Calculations on F substituting for N in a TiN(001)/monoclinic HfO2(010)/TiN(001) stack carrying 3.7 extra O atoms per nm² (electrode termination layer at interface 1, number of Ti neighbours = 5, sheet density 9.4×10¹³/cm²) with LAK (remark: one site in one model; only its sign was checked against measurements) yield an electron barrier shift (positive for an increase in effective work function) of 0.00 eV.